BaEuAl4O8 (#162) was studied in DFT (r2SCAN), where its calculated direct gap E_g^dir equals 0.15 eV.